First-principles data

Crystal & Symmetry & System & Method & Remark & Result \\
\hline
Rb$_{2}$CrH$_{5}$ & P4/mmm, No. 123 & Co$_\text{Cr}$ defect, sublattice concentration 1/4 & r²SCAN & not the ground state & energy of substitution 0.3 eV \\
chalcopyrite copper indium telluride & - & Mn$_\text{Cu}$ defect, sublattice concentration 1/10 & r²SCAN & doubtful & energy of substitution 0.0 eV \\
Hf$_{2}$ZrTiS$_{8}$ & P3m1, No. 156 & Va$_\text{Hf}^{0}$ defect (site 1 of 2), calculated in a cell of 36 atoms & r²SCANh & - & calculated largest E$_{g}$ near the Fermi energy 1.229 eV; calculated highest occupied to lowest unoccupied eigenvalue gap 1.229 eV \\
InGaSb$_{2}$ & C222, No. 21 & Zn$_\text{In}$ defect (site 2 of 2), sublattice concentration 1/9 & r²SCAN & doubtful: the cells may differ in a second way, such as a distortion that only some of them made, so their differences needn't come from the stated change & near-Fermi-level density of states (DOS, window half-width ≈ 0.4 eV) 0.399 states/eV per atom \\
Hf$_{3}$Co$_{2}$NiSi$_{3}$ & P3m1, No. 156 & (11$\bar{2}$0) face, t$_{film}$ = 7.9 Å & r²SCAN+rVV10 & - & near-Fermi-level density of states (DOS, window half-width ≈ 0.2 eV) 0.530 states/eV per atom \\
HfNb$_{2}$AlC$_{2}$ & P6$_{3}$/mmc, No. 194 & Va$_\text{Hf}^{0}$ defect, 48-atom supercell, elemental reference states & PBEsol & - & formation energy E$_{f}$ 6.6 eV \\
FrPbCO$_{3}$F & P$\bar{6}$m2, No. 187 & (11$\bar{2}$0) face, t$_{film}$ = 13.5 Å & MS-B86bl & doubtful: the cells may differ in a second way, such as a distortion that only some of them made, so their differences needn't come from the stated change & calculated electronic band gap 3.6 eV \\
In$_{3}$AlSb$_{3}$As & Pm, No. 6 & - & MS-PBEl & - & ΔH$_{f}$ -0.1 eV/atom \\
Ti$_{4}$GaC$_{2}$S & P$\bar{6}$m2, No. 187 & (11$\bar{2}$0) face, t$_{film}$ = 4.7 Å & HSE06 & - & calculated electronic band gap 0.0 eV \\
In3ScO6 & R-3 & - & r²SCAN50 & - & calculated electronic band gap 6.7 eV \\
V$_{3}$W & Cmcm, No. 63 & (001) face, t$_{film}$ = 8.5 Å & LDA & doubtful & near-Fermi-level density of states (DOS, window half-width ≈ 0.2 eV) 1.351 states/eV per atom \\
Ni$_{4}$Cu$_{3}$Zn & I4/mmm, No. 139 & (100) face, t$_{film}$ = 4.0 Å & PBEsol & - & spin polarisation in the vicinity of the Fermi level -61.81 %; maximum local spin moment 0.363 μB \\